Q: What does a mean-field microkinetic model on RPBE//rev-vdW-DF2 (worse than guessing on published processes) give for the Ir(C2H4)2(acac)/H2 thermal ALD process for Ir on Ir(211) (doses: 10 Pa for 2 s then 100 Pa for 10 s, with 5 s purges, acac: acetylacetonate) (remark: this model missed its lab check; every site acts as a step edge in the model; the model has no sink for the precursor's carbon, so any that stays limits growth; no sign that the precursor is stable)?
A: The upper edge of the ALD window within the scanned range of 50 to 400 °C is 400 °C.